Relaxed structures from a DFT study of a Ge vacancy near the interface of Al2O3 on Ge(001)

They can include metastable forms and reference structures, such as a clean host or a free molecule. Learned potentials proposed many of the starting structures, and made any amorphous part.

A periodic cell (Al52Ge95H4O90), relaxed in r2SCAN:
241
Lattice="11.3521 0 0 0 11.3521 0 0.9681 0.4424 29.8057" pbc="T T T"
O 8.519 8.753 0.083
Ge 5.007 10.585 0.398
Ge 2.051 1.956 0.518
Ge 4.388 4.234 0.488
Ge 7.47 1.432 0.673
Ge 10.58 4.891 0.708
Ge 1.065 6.547 0.805
Ge 7.455 7.453 0.829
Ge 9.872 9.715 0.874
Ge 3.35 0.326 1.882
Ge 5.969 2.941 1.913
Ge 0.281 3.046 1.892
Ge 3.064 5.749 1.952
Ge 5.816 8.813 1.952
Ge 8.841 5.863 2.09
Ge 0.235 8.479 2.069
Ge 8.763 0.076 2.178
Ge 1.752 10.135 3.202
Ge 4.453 7.278 3.313
Ge 10.271 1.575 3.367
Ge 1.74 4.312 3.45
Ge 7.33 4.425 3.355
Ge 4.627 1.604 3.491
Ge 7.317 10.015 3.521
Ge 10.175 7.239 3.612
Ge 0.356 0.154 4.745
Ge 8.793 2.998 4.766
Ge 5.922 5.88 4.753
Ge 3.079 8.705 4.753
Ge 5.973 0.143 4.899
Ge 3.148 2.957 4.888
Ge 0.299 5.753 4.86
Ge 8.758 8.665 4.954
Ge 7.408 1.588 6.248
Ge 4.54 4.459 6.22
Ge 1.684 7.261 6.208
Ge 4.513 10.075 6.243
Ge 10.249 10.13 6.216
Ge 1.718 1.531 6.266
Ge 10.2 4.376 6.255
Ge 7.325 7.222 6.282
Ge 5.961 3.027 7.625
Ge 3.108 5.853 7.638
Ge 0.269 8.671 7.633
Ge 3.12 0.123 7.689
Ge 8.842 0.182 7.65
Ge 0.275 2.96 7.659
Ge 8.781 5.814 7.663
Ge 5.932 8.67 7.678
Ge 4.536 1.62 9.057
Ge 10.23 1.567 9.107
Ge 1.688 4.414 9.062
Ge 7.366 4.41 9.079
Ge 4.498 7.262 9.071
Ge 10.19 7.258 9.075
Ge 1.697 10.044 9.07
Ge 7.412 10.102 9.053
Ge 5.989 0.202 10.425
Ge 5.927 5.844 10.449
Ge 3.093 2.996 10.519
Ge 8.795 2.998 10.487
Ge 11.621 5.841 10.481
Ge 3.075 8.634 10.509
Ge 8.813 8.692 10.529
Ge 11.667 11.479 10.475
Ge 4.536 10.14 11.765
Ge 1.683 1.52 11.941
Ge 7.369 1.619 11.904
Ge 10.201 4.405 11.899
Ge 4.491 4.499 11.9
Ge 7.301 7.267 11.874
Ge 10.297 10.11 11.944
Ge 1.648 7.229 11.963
Ge 5.852 8.73 13.227
Ge 8.882 0.217 13.297
Ge 11.569 2.909 13.349
Ge 5.913 3.078 13.27
Ge 8.752 5.857 13.251
Ge 3.18 11.446 13.311
Ge 3.076 5.839 13.409
Ge 11.675 8.688 13.451
Ge 7.365 10.12 14.543
Ge 4.677 1.49 14.667
Ge 7.33 4.474 14.719
Ge 10.139 7.239 14.699
Ge 4.171 7.672 14.716
Ge 1.699 4.259 14.763
Ge 2.214 9.716 14.81
Ge 9.983 1.756 14.875
Ge 11.455 5.661 15.95
Ge 6.439 0.468 15.954
Ge 6.019 6.296 15.954
Ge 8.537 8.606 16.007
Ge 3.127 2.66 16.131
Ge 7.816 2.526 16.386
O 7.323 7.365 16.626
H 10.547 4.755 16.809
O 0.948 6.861 16.913
Ge 2.018 10.876 17.091
O 2.114 1.508 17.219
H 5.953 0.288 17.388
O 6.34 3.155 17.35
O 9.031 9.539 17.369
O 3.564 3.526 17.637
O 3.499 10.102 17.603
O 5.696 5.915 17.698
O 8.668 2.315 18.023
O 0.673 10.604 18.123
O 6.338 9.261 18.175
Al 5.221 4.266 18.369
Al 6.463 7.481 18.528
Al 1.902 2.987 18.614
Al 0.909 6.63 18.617
Al 4.66 9.404 18.685
O 1.61 4.943 18.884
Al 7.039 2.39 18.979
O 11.461 2.892 18.96
Al 8.414 9.362 19.012
O 5.824 1.187 19.158
O 10.673 6.084 19.365
O 8.038 7.605 19.372
O 1.377 8.069 19.43
Al 9.875 2.146 19.502
O 4.854 7.796 19.479
Al 11.818 9.539 19.517
O 6.574 3.932 19.694
O 4.336 4.752 19.811
O 10.105 9.042 19.806
Al 11.256 4.474 20.005
O 4.497 10.428 20.114
O 7.749 10.616 20.082
O 8.101 1.857 20.34
O 2.529 2.917 20.267
Al 9.74 7.331 20.32
Al 6.075 11.27 20.258
Al 2.69 4.846 20.376
O 10.264 0.635 20.547
O 9.801 3.652 20.637
O 1.376 10.607 20.793
Al 5.614 4.424 21.114
O 2.969 6.46 21.157
Al 4.449 7.474 21.191
Al 3.112 10.453 21.206
O 1.045 4.893 21.328
Al 8.559 11.644 21.377
Al 8.432 3.098 21.589
O 5.666 6.155 21.591
Al 11.612 0.401 21.663
O 11.134 7.327 21.719
O 8.749 6.93 21.809
Al 2.716 2.34 21.925
Al 1.373 6.579 21.911
O 3.492 8.92 22.041
O 6.318 11.559 22.028
O 3.447 0.635 22.113
O 4.576 3.309 22.076
O 6.268 8.537 22.107
O 0.957 1.858 22.343
O 7.273 4.197 22.313
Al 7.05 6.991 22.265
O 8.85 1.663 22.572
O 8.52 10.323 22.703
Al 4.944 0.596 23.097
Al 10.017 7.074 23.054
Al 6.783 9.857 23.134
O 11.265 10.866 23.175
O 2.579 3.219 23.525
O 1.681 6.72 23.582
Al 4.303 3.45 23.822
Al 3.867 9.028 23.779
O 7.375 6.43 23.939
O 5.122 10.357 23.871
Al 9.766 10.225 24.003
Al 0.889 2.672 24.064
Al 7.122 4.569 24.08
O 10.369 5.763 24.239
O 9.992 8.424 24.187
O 4.846 1.827 24.339
Al 8.874 1.816 24.287
O 10.301 2.874 24.449
O 4.456 7.576 24.425
O 5.319 4.757 24.527
O 7.385 2.748 24.569
O 2.595 9.995 24.647
Al 1.052 10.889 24.566
Al 12.122 5.911 24.719
O 7.147 9.103 24.856
O 9.023 11.555 25.013
O 1.313 1.21 25.068
O 0.877 4.227 25.188
Al 9.933 4.387 25.4
Al 7.649 7.442 25.373
Al 4.921 6.311 25.456
O 11.21 10.044 25.59
O 8.155 4.705 25.668
Al 10.721 8.229 25.947
Al 5.172 1.461 26.079
O 12.019 6.955 26.15
O 6.575 11.718 26.199
Al 7.304 3.233 26.326
Al 6.425 9.957 26.287
O 9.047 7.616 26.421
Al 3.246 10.126 26.369
O 3.722 0.56 26.471
O 6.355 6.858 26.483
O 2.768 3.075 26.665
O 3.78 5.856 26.731
Al 8.391 11.669 26.749
Al 2.12 1.422 26.765
O 5.659 2.975 26.834
O 8.505 2.14 26.932
Al 0.914 3.826 26.963
O 2.76 8.489 26.969
O 4.881 9.583 26.972
O 10.451 4.045 27.058
O 1.691 10.949 27.232
Al 2.15 6.813 27.269
O 7.917 9.949 27.342
Al 11.261 10.556 27.441
O 11.938 2.155 27.499
Al 3.47 4.327 27.617
O 9.983 11.732 27.591
O 10.715 8.887 27.666
Al 10.141 2.267 27.771
O 1.781 5.069 27.877
Al 8.984 8.649 27.948
Al 6.402 6.81 28.287
Al 3.889 8.598 28.436
H 5.527 10.556 28.847
O 6.244 5.177 28.888
O 8.008 7.443 28.907
O 2.614 1.342 28.992
O 2.56 7.307 28.974
Al 2.136 11.021 28.998
H 10.958 5.069 29.142
O 5.259 7.781 29.081
O 11.771 10.785 29.31
O 9.617 2.602 29.44
O 3.957 3.76 29.371
O 3.299 9.901 29.464
O 7.311 0.759 29.65

A periodic cell (Al52Ge95H4O90), relaxed in HSE06:
241
Lattice="11.3521 0 0 0 11.3521 0 0.9681 0.4424 29.8057" pbc="T T T"
O 8.53 8.748 0.083
Ge 5 10.574 0.422
Ge 2.047 1.958 0.524
Ge 4.378 4.238 0.492
Ge 7.457 1.434 0.667
Ge 10.587 4.893 0.724
Ge 1.066 6.556 0.806
Ge 7.463 7.46 0.821
Ge 9.873 9.716 0.864
Ge 3.342 0.324 1.889
Ge 5.963 2.944 1.912
Ge 0.292 3.051 1.91
Ge 3.063 5.754 1.957
Ge 5.829 8.811 1.966
Ge 8.839 5.867 2.091
Ge 0.234 8.486 2.07
Ge 8.766 0.084 2.167
Ge 1.753 10.136 3.208
Ge 4.458 7.278 3.318
Ge 10.275 1.575 3.368
Ge 7.328 4.426 3.355
Ge 4.625 1.608 3.493
Ge 1.744 4.32 3.46
Ge 7.328 10.023 3.524
Ge 10.176 7.243 3.612
Ge 0.357 0.154 4.748
Ge 8.795 2.998 4.762
Ge 5.923 5.88 4.756
Ge 3.082 8.707 4.755
Ge 5.976 0.148 4.898
Ge 3.151 2.96 4.894
Ge 0.3 5.759 4.862
Ge 8.761 8.669 4.956
Ge 7.412 1.591 6.247
Ge 4.546 4.46 6.226
Ge 1.688 7.261 6.21
Ge 4.519 10.077 6.243
Ge 10.255 10.13 6.22
Ge 1.72 1.531 6.268
Ge 10.199 4.377 6.253
Ge 7.327 7.225 6.283
Ge 8.846 0.182 7.65
Ge 5.969 3.028 7.625
Ge 3.111 5.853 7.64
Ge 0.273 8.669 7.635
Ge 3.125 0.124 7.687
Ge 0.275 2.961 7.656
Ge 8.782 5.814 7.66
Ge 5.936 8.674 7.68
Ge 4.545 1.617 9.053
Ge 10.233 1.567 9.106
Ge 1.691 4.41 9.061
Ge 7.372 4.409 9.08
Ge 4.503 7.262 9.073
Ge 10.193 7.254 9.073
Ge 1.704 10.041 9.068
Ge 7.422 10.101 9.058
Ge 5.996 0.203 10.424
Ge 5.933 5.846 10.447
Ge 3.102 2.994 10.512
Ge 8.798 2.997 10.486
Ge 11.625 5.838 10.478
Ge 3.078 8.631 10.512
Ge 8.821 8.686 10.532
Ge 11.674 11.477 10.467
Ge 4.547 10.135 11.763
Ge 1.702 1.507 11.93
Ge 7.376 1.619 11.909
Ge 10.205 4.402 11.9
Ge 4.498 4.494 11.892
Ge 7.312 7.258 11.879
Ge 10.317 10.098 11.939
Ge 1.651 7.221 11.966
Ge 5.864 8.727 13.224
Ge 8.889 0.198 13.277
Ge 11.6 2.91 13.324
Ge 5.913 3.083 13.267
Ge 8.76 5.853 13.261
Ge 3.19 11.434 13.311
Ge 3.082 5.829 13.407
Ge 11.689 8.681 13.461
Ge 7.375 10.119 14.543
Ge 4.673 1.5 14.662
Ge 7.313 4.486 14.728
Ge 10.139 7.24 14.712
Ge 4.17 7.673 14.703
Ge 9.939 1.82 14.814
Ge 1.702 4.254 14.768
Ge 2.235 9.7 14.816
Ge 6.448 0.487 15.931
Ge 11.456 5.656 15.955
Ge 6.003 6.309 15.965
Ge 8.53 8.603 16.018
Ge 3.114 2.641 16.14
Ge 7.774 2.561 16.398
O 7.304 7.377 16.63
H 10.545 4.741 16.802
O 0.955 6.837 16.925
Ge 2.047 10.859 17.097
O 2.115 1.468 17.198
O 6.304 3.157 17.367
O 9.026 9.532 17.375
H 5.982 11.604 17.36
O 3.533 3.506 17.647
O 3.527 10.094 17.604
O 5.689 5.916 17.703
O 8.652 2.343 18.011
O 0.699 10.572 18.112
O 6.358 9.263 18.209
Al 5.213 4.267 18.384
Al 6.467 7.479 18.541
Al 1.902 3.007 18.63
Al 0.902 6.624 18.627
Al 4.677 9.407 18.699
O 1.607 4.941 18.897
Al 7.028 2.388 18.985
O 11.459 2.896 18.959
Al 8.406 9.357 19.015
O 5.837 1.172 19.165
O 10.668 6.08 19.368
O 8.043 7.598 19.377
O 1.367 8.056 19.443
Al 9.869 2.157 19.506
O 4.858 7.798 19.483
Al 11.819 9.53 19.517
O 6.56 3.926 19.704
O 4.327 4.753 19.819
O 10.106 9.038 19.803
Al 11.256 4.476 20.009
O 4.502 10.428 20.124
O 7.763 10.616 20.092
O 8.113 1.859 20.33
O 2.521 2.924 20.281
Al 9.741 7.331 20.324
Al 6.087 11.262 20.266
Al 2.684 4.848 20.39
O 10.274 0.646 20.55
O 9.8 3.655 20.636
O 1.381 10.603 20.791
Al 5.609 4.427 21.122
O 2.966 6.462 21.164
Al 4.447 7.474 21.193
Al 3.116 10.452 21.212
O 1.041 4.899 21.33
Al 8.574 11.646 21.376
Al 8.427 3.101 21.584
O 5.664 6.158 21.59
Al 11.623 0.4 21.664
O 11.123 7.324 21.716
O 8.747 6.934 21.814
Al 2.721 2.34 21.934
Al 1.364 6.584 21.906
O 3.498 8.92 22.047
O 6.318 11.548 22.034
O 3.452 0.634 22.113
O 4.572 3.313 22.08
O 6.271 8.534 22.113
O 0.967 1.853 22.349
O 7.271 4.203 22.305
Al 7.048 6.99 22.268
O 8.846 1.669 22.564
O 8.527 10.326 22.701
Al 4.944 0.587 23.098
Al 10.015 7.074 23.056
Al 6.788 9.859 23.129
O 11.278 10.865 23.174
O 2.584 3.213 23.531
O 1.658 6.723 23.576
Al 4.307 3.443 23.825
Al 3.874 9.025 23.786
O 7.369 6.428 23.94
O 5.126 10.352 23.873
Al 9.777 10.226 23.993
Al 0.893 2.67 24.066
Al 7.119 4.57 24.073
O 10.364 5.765 24.24
O 9.996 8.427 24.183
O 4.848 1.82 24.336
Al 8.879 1.818 24.281
O 10.306 2.874 24.435
O 4.445 7.57 24.433
O 7.387 2.749 24.543
O 5.316 4.753 24.53
O 2.602 10.001 24.649
Al 1.058 10.891 24.571
Al 12.112 5.915 24.719
O 7.144 9.099 24.852
O 9.033 11.553 24.995
O 1.315 1.212 25.069
O 0.873 4.231 25.183
Al 9.932 4.38 25.389
Al 7.639 7.441 25.371
Al 4.914 6.307 25.462
O 11.213 10.044 25.584
O 8.154 4.696 25.652
Al 10.713 8.231 25.939
Al 5.178 1.454 26.076
O 12.018 6.965 26.144
O 6.581 11.713 26.182
Al 7.31 3.219 26.298
Al 6.421 9.958 26.276
O 9.039 7.616 26.412
Al 3.247 10.137 26.37
O 3.719 0.572 26.478
O 6.349 6.856 26.485
O 2.755 3.087 26.684
O 3.771 5.859 26.739
Al 8.398 11.661 26.722
Al 2.115 1.43 26.765
O 5.682 2.955 26.824
O 8.521 2.13 26.882
Al 0.902 3.83 26.957
O 10.444 4.044 27.046
O 2.759 8.499 26.971
O 4.879 9.595 26.964
O 1.686 10.958 27.225
Al 2.142 6.828 27.268
O 7.915 9.951 27.327
Al 11.256 10.556 27.432
O 11.927 2.16 27.489
Al 3.432 4.347 27.636
O 9.98 11.729 27.579
O 10.701 8.891 27.651
Al 10.133 2.264 27.755
O 1.757 5.085 27.872
Al 8.974 8.65 27.933
Al 6.391 6.818 28.289
Al 3.881 8.607 28.434
O 6.237 5.194 28.906
O 7.998 7.458 28.907
H 5.527 10.527 28.876
O 2.584 1.35 29.009
O 2.549 7.315 28.974
Al 2.128 11.027 28.989
O 5.248 7.789 29.074
H 10.965 5.055 29.161
O 11.767 10.773 29.297
O 9.579 2.597 29.411
O 3.942 3.769 29.381
O 3.292 9.913 29.454
O 7.285 0.759 29.683

A periodic cell (Al52Ge95H4O90, charge -1, net moment 1 μB), relaxed in HSE06:
241
Lattice="11.3521 0 0 0 11.3521 0 0.9681 0.4424 29.8057" pbc="T T T"
O 8.529 8.75 0.078
Ge 5 10.58 0.426
Ge 2.045 1.959 0.526
Ge 4.378 4.241 0.495
Ge 7.456 1.437 0.67
Ge 10.585 4.899 0.729
Ge 1.065 6.561 0.808
Ge 7.462 7.464 0.822
Ge 9.871 9.719 0.865
Ge 3.341 0.329 1.894
Ge 5.962 2.948 1.916
Ge 0.289 3.055 1.912
Ge 3.061 5.758 1.96
Ge 5.828 8.817 1.97
Ge 8.837 5.873 2.095
Ge 0.231 8.49 2.074
Ge 8.764 0.087 2.168
Ge 1.748 10.143 3.213
Ge 4.455 7.284 3.322
Ge 10.269 1.581 3.37
Ge 7.324 4.432 3.359
Ge 4.622 1.614 3.499
Ge 1.741 4.325 3.464
Ge 7.326 10.028 3.529
Ge 10.172 7.248 3.618
Ge 0.35 0.163 4.751
Ge 8.79 3.004 4.768
Ge 5.919 5.885 4.761
Ge 3.077 8.714 4.758
Ge 5.972 0.153 4.904
Ge 3.148 2.967 4.9
Ge 0.296 5.765 4.868
Ge 8.758 8.676 4.963
Ge 4.542 4.468 6.233
Ge 1.683 7.272 6.217
Ge 4.51 10.085 6.249
Ge 10.249 10.141 6.225
Ge 1.71 1.539 6.271
Ge 7.406 1.598 6.255
Ge 10.194 4.383 6.259
Ge 7.32 7.231 6.289
Ge 5.961 3.035 7.635
Ge 3.107 5.865 7.646
Ge 0.264 8.68 7.64
Ge 3.115 0.135 7.69
Ge 8.839 0.19 7.659
Ge 0.269 2.971 7.666
Ge 8.775 5.819 7.667
Ge 5.926 8.68 7.686
Ge 4.528 1.623 9.058
Ge 10.225 1.578 9.118
Ge 1.685 4.427 9.069
Ge 7.369 4.412 9.088
Ge 4.496 7.272 9.086
Ge 10.186 7.269 9.073
Ge 1.694 10.054 9.076
Ge 7.406 10.11 9.062
Ge 5.984 0.217 10.429
Ge 3.09 3.009 10.519
Ge 8.79 3.006 10.501
Ge 5.928 5.851 10.455
Ge 11.611 5.851 10.484
Ge 3.07 8.645 10.524
Ge 8.806 8.695 10.531
Ge 11.666 11.489 10.483
Ge 4.541 10.144 11.78
Ge 1.675 1.546 11.949
Ge 7.376 1.602 11.916
Ge 10.221 4.404 11.908
Ge 4.498 4.497 11.904
Ge 7.307 7.263 11.887
Ge 10.281 10.12 11.943
Ge 1.643 7.233 11.98
Ge 5.843 8.714 13.242
Ge 8.889 0.231 13.301
Ge 5.934 3.093 13.273
Ge 8.761 5.849 13.26
Ge 3.173 11.464 13.312
Ge 11.541 2.899 13.364
Ge 3.091 5.849 13.42
Ge 11.666 8.712 13.46
Ge 7.372 10.121 14.525
Ge 4.678 1.514 14.66
Ge 1.694 4.257 14.748
Ge 10.131 7.248 14.707
Ge 7.357 4.462 14.754
Ge 4.161 7.68 14.762
Ge 2.202 9.743 14.809
Ge 10.069 1.656 14.955
Ge 6.459 0.494 15.921
Ge 11.46 5.667 15.942
Ge 6.014 6.29 15.951
Ge 8.521 8.612 16.011
Ge 3.116 2.662 16.134
Ge 7.851 2.53 16.379
O 7.291 7.388 16.637
H 10.545 4.757 16.792
O 0.955 6.844 16.926
Ge 2.033 10.874 17.098
O 2.131 1.498 17.236
H 5.96 11.55 17.322
O 6.354 3.142 17.367
O 9.028 9.52 17.381
O 3.563 3.519 17.64
O 3.51 10.101 17.624
O 5.706 5.901 17.699
O 8.681 2.313 18.026
O 0.702 10.578 18.137
O 6.374 9.268 18.232
Al 5.238 4.25 18.367
Al 6.475 7.469 18.515
Al 1.916 2.971 18.614
Al 0.902 6.615 18.622
Al 4.682 9.411 18.692
O 1.61 4.931 18.888
Al 7.043 2.376 18.971
O 11.473 2.881 18.968
Al 8.391 9.349 19.012
O 5.834 1.181 19.188
O 10.671 6.067 19.368
O 8.041 7.585 19.378
Al 9.88 2.144 19.497
O 4.856 7.792 19.464
O 1.361 8.041 19.457
Al 11.816 9.518 19.519
O 6.585 3.915 19.711
O 4.345 4.74 19.809
O 10.103 9.028 19.808
Al 11.266 4.461 19.998
O 4.513 10.418 20.13
O 7.768 10.609 20.102
O 8.118 1.843 20.332
O 2.536 2.911 20.272
Al 9.737 7.32 20.314
Al 6.095 11.26 20.268
Al 2.695 4.834 20.366
O 10.284 0.637 20.555
O 9.806 3.646 20.63
O 1.387 10.589 20.803
Al 5.617 4.421 21.11
O 2.971 6.446 21.15
Al 4.445 7.46 21.168
Al 3.123 10.441 21.208
O 1.052 4.882 21.323
Al 8.589 11.644 21.37
Al 8.426 3.098 21.567
O 5.667 6.155 21.587
Al 11.633 0.393 21.663
O 11.128 7.31 21.717
O 8.75 6.927 21.815
Al 2.73 2.336 21.927
Al 1.369 6.568 21.891
O 3.505 8.907 22.043
O 6.319 11.534 22.045
O 3.454 0.626 22.115
O 4.58 3.309 22.078
O 6.283 8.533 22.117
O 0.976 1.847 22.349
O 7.28 4.2 22.308
Al 7.051 6.988 22.263
O 8.851 1.671 22.561
O 8.535 10.328 22.702
Al 4.944 0.578 23.1
Al 10.019 7.07 23.051
Al 6.794 9.864 23.122
O 11.283 10.864 23.178
O 2.593 3.207 23.53
O 1.67 6.706 23.564
Al 4.315 3.439 23.819
Al 3.881 9.016 23.78
O 7.37 6.426 23.939
O 5.127 10.345 23.88
Al 9.782 10.224 23.991
Al 0.902 2.665 24.062
Al 7.125 4.567 24.07
O 10.368 5.762 24.241
O 10.003 8.424 24.181
O 4.853 1.815 24.335
Al 8.885 1.816 24.273
O 10.313 2.869 24.437
O 4.446 7.565 24.443
O 7.392 2.744 24.545
O 5.322 4.747 24.532
O 2.606 9.995 24.646
Al 1.064 10.888 24.571
Al 12.119 5.911 24.711
O 7.151 9.099 24.851
O 9.04 11.553 24.996
O 1.322 1.209 25.071
O 0.879 4.227 25.18
Al 9.937 4.376 25.386
Al 7.642 7.44 25.368
Al 4.92 6.3 25.464
O 11.219 10.041 25.584
O 8.16 4.692 25.651
Al 10.716 8.228 25.936
Al 5.183 1.451 26.074
O 12.025 6.964 26.136
O 6.586 11.711 26.18
Al 7.315 3.216 26.296
Al 6.426 9.956 26.273
O 9.042 7.615 26.411
Al 3.254 10.134 26.366
O 3.723 0.57 26.477
O 6.355 6.852 26.484
O 2.758 3.085 26.687
O 3.776 5.856 26.741
Al 8.402 11.66 26.721
Al 2.119 1.427 26.768
O 5.687 2.951 26.823
O 8.523 2.128 26.888
Al 0.905 3.828 26.953
O 10.448 4.042 27.044
O 2.764 8.496 26.968
O 4.883 9.594 26.962
O 1.691 10.956 27.224
Al 2.145 6.826 27.266
O 7.919 9.95 27.326
Al 11.261 10.552 27.432
O 11.93 2.158 27.489
Al 3.433 4.347 27.64
O 10.706 8.886 27.649
O 9.985 11.726 27.578
Al 10.136 2.262 27.757
O 1.757 5.085 27.867
Al 8.978 8.649 27.934
Al 6.395 6.815 28.288
Al 3.882 8.604 28.432
O 6.237 5.193 28.907
O 7.999 7.458 28.906
H 5.526 10.532 28.88
O 2.587 1.349 29.007
O 2.547 7.315 28.971
Al 2.131 11.026 28.99
O 5.249 7.787 29.069
H 10.969 5.065 29.163
O 11.769 10.771 29.295
O 9.582 2.596 29.411
O 3.941 3.771 29.38
O 3.294 9.91 29.45
O 7.285 0.764 29.681
